ordered Ta₀.₅Nb₀.₅C (No. 123) was studied in r2SCAN, where its volume equals 11.2 Å^3/atom.
Bi₄O₄STe (No. 10) was studied in HSE06, where its theoretical smallest direct gap equals 1.34 eV and its ρ equals 9.23 g/cc.
Within B3LYP, In3TaSe4 (I-43m) (remark: without LO-TO splitting) is found to have a highest Γ-point phonon frequency of 269 cm⁻¹.
SrTa3O8 (Amm2) was studied in r2SCAN, where its K_0 equals 207 GPa.
Al7Si2P7 (R3m) was studied in r2SCAN, of the electrons alone, at long wavelengths, where its birefringence Δn equals 0.034 and its index of refraction (n) equals 2.870.
Within r2SCAN, B₃BeTh (No. 127) is found to have a net magnetization of 0.00 μ_B/atom.
Ca6CBi2O (Fm-3m) was studied in Meep, on r2SCAN with the gap of HSE06, where its WGP extinction ratio at 365 nm equals 33.2 dB and its wire grid polarizer transmission (365 nm) equals 64 %.
Within r2SCAN+rVV10, In₃Ir₅S₁₂ (No. 15) is found to have a ΔE_f of -0.58 eV per atom.
A (0001)-oriented surface of rhombohedral Bi₂Te₃ (No. 166) was studied in r2SCAN+rVV10, where its valence band maximum below the vacuum level equals 5.66 eV. When Bi2Te3 (R-3m) is measured, the ionisation energy is 5.3 eV (photoemission threshold).
ZrTi3O8 (P2/c) was studied in HSE06, where its volume equals 12.0 Å^3/atom.
C₂Mo₂V (No. 166) was studied in r2SCAN, where its G-modulus equals 127 GPa and its E-modulus equals 332 GPa.
BeSiP2 (Pna21) was studied in HISS, where its theoretical HISS band gap equals 2.21 eV and its theoretical HISS minimum direct gap minus fundamental gap equals 0.20 eV.
GePb₃Pr₄Tm (No. 36) was studied in linear response in r2SCAN, where its electron-phonon coupling constant λ (r2SCAN) equals 0.41.
Within HSE06, ordered W₀.₅Mo₀.₅Te₂ (No. 187) is found to have a ΔE_f of -0.23 eV per atom.
TaW₈ (No. 139) was studied in r2SCAN, where its net magnetization equals 0.00 μ_B/atom.
ordered W₀.₅Mo₀.₅B₄ (No. 187) was studied in r2SCAN, where its theoretical E_g equals 0.00 eV.
Ga₂Ge₂Ir₂RuZn (No. 52) was studied in r2SCAN, where its ρ equals 11.58 g/cc, its E_hull (compound itself excluded from the hull) equals 26 meV per atom and its cohesive energy equals 4.81 eV per atom.
AgCu₂O₁₂Sr₂V₃ (No. 88) (temperature: 300) was studied in r2SCAN+U, where its relative weight of four-phonon processes in the scattering of heat-conducting phonons at 300 K (r2SCAN+U Boltzmann transport) equals 13.9 % and its phonon mean free path at 50% cumulative lattice thermal conductivity at 300 K (BTE, r2SCAN+U) equals 5.1 nm.
Ba₃Cu₂KLi₂Po₂Te₆ (No. 35) (wavelength: 633, thickness: 10) was studied in r2SCAN, where its minimum plasma energy over polarizations equals 0.03 eV, its intermediate principal plasma energy normalized to the largest equals 0.99, its photon-energy span of the optically clear window above the lowest-lying plasmon mode equals 0.00 eV, its reflectance R at λ = 633 nm equals 30 %, its −Re(ε)/Im(ε) at a wavelength of 633 nm equals 0.00 and its CIE 1976 lightness (L*) equals 48.
La₂Mg₂Y (No. 166) was studied in r2SCAN, where its ΔE_f equals -0.08 eV per atom.
A (011)-oriented surface of CoFeGdNi₃ (No. 38) was studied in r2SCAN, where its E_surf equals 1.82 J/m².
Within r2SCAN, CaO₆Sn₂Sr (No. 148) (carriers: electrons, per-atom: 0.05) is found to have a SC transition temperature (r2SCAN, electron-doped, 0.05 e⁻/atom) of 8.5 K, a superconducting critical temperature T_c at an electron doping of 0.05 per atom (anisotropic theory, r2SCAN) of 10.0 K, a r2SCAN electron-phonon coupling constant λ at a doping of 0.05 electrons per atom of 0.75 and a r2SCAN logarithmically averaged phonon energy ħω_log with 0.05 added electrons per atom of 19.9 meV.
CdGa₂In₇N₉O (No. 26) was studied in r2SCAN, where its K_0 equals 145 GPa.
Within G₀W₀@r2SCAN, with spin-orbit coupling where it matters, at 300 K, AlBiCdMgTe₂ (No. 44) is found to have a G0W0 hole density-of-states effective mass of 1.18 m_0.